Calculated properties

1. H2InKO2 (No. 6): PBEsol mean atomic volume 13 Å³ per atom
2. GeO8Si2Zr (No. 5), C2 chemical order, 50% hetero-pairs: HSE06@PBE calculated bandgap energy 6.6 eV